With r2SCAN+rVV10, we obtain for Zn₀.₆₇Mg₀.₃₃O (wurtzite), Ga content 8.33% of cation sites, compensating cation vacancies 4.17% of cation sites (no applied stress, one SQS realization with cell contents Zn₂₆Mg₁₆Ga₄O₄₈) a density of 4.677 g/cm³, an effective polar phonon frequency (perpendicular to c) of 430 cm-1 and an effective polar phonon frequency (along c) of 369 cm-1.
Calculations on cobalt atoms randomly occupying silicon lattice sites in CoSi₂ in No. 225 (defect site fraction 2.9/100 overall, 4% on Si sites, spin-polarized with FM initial guess) with DFT (PBEsol) yield a density of 5.24 g/cm³ and a volume change from the perfect crystal with as many sites (uncertain by 0.5 points or more) of -0.6 %.
Calculations on anion-substituted t-phase ZrO₂ (P42/nmc) with 1.56% N and 1.56% H on anion sites (relaxed lattice, Zr₃₂O₆₂NH simulation cell) with r2SCAN+rVV10 yield a density of 6.073 g/cm³ and an effective polar phonon frequency of 217 cm-1.
With DFT (PBEsol), we obtain for rhenium atoms randomly occupying ruthenium lattice sites in Ru in No. 194 (6.2 defects per 100 lattice sites) a density of 13.3 g/cm³ and a volume change from the perfect crystal with as many sites (uncertain by 0.5 points or more) of 0.5 %.
With DFT (PBEsol), we obtain for fluorine atoms randomly occupying aluminum lattice sites in Al in No. 225 (2.9 defects per 100 lattice sites) (remark: many defects may have changed form on relaxing) a density of 2.73 g/cm³ and a volume change from the perfect crystal with as many sites (uncertain by 0.5 points or more) of 0.4 %.
With r2SCAN+rVV10, we obtain for t-phase Hf₀.₂₅Zr₀.₇₅O₂ (P42/nmc) with 12.5% Ga (cation-site basis) and 3.12% compensating O vacancies (O-site basis) (no applied stress, one SQS realization with cell contents Zr₂₁Hf₇Ga₄O₆₂) (remark: the tetragonal cell is distorted, and is tetragonal only on average) a density of 6.961 g/cm³ and an effective polar phonon frequency of 281 cm-1.
With r2SCAN+rVV10, we obtain for Sc- and F-doped o-Hf₀.₅Zr₀.₅O₂ (Pca2₁), Sc on 3.12% of cation sites and F on 1.56% of anion sites (no applied stress, one SQS realization with cell contents Zr₁₆Hf₁₅ScO₆₃F) a density of 8.067 g/cm³ and an effective polar phonon frequency of 310 cm-1.
With DFT (PBEsol), we obtain for titanium atoms randomly occupying copper lattice sites in Cu in No. 225 (2.9 defects per 100 lattice sites) a density of 9.16 g/cm³ and a volume change from the perfect crystal with as many sites (uncertain by 0.5 points or more) of 1.6 %.